- one H2 molecule on free-standing monolayer h-BN with a 13-atom hole of the three rings about one B, singly H-terminated at all 9 rim atoms, in its physisorption well: r2SCAN+rVV10 max. atomic displacement (sheet) 0.08 angstrom, total magnetization 0.00 μ_B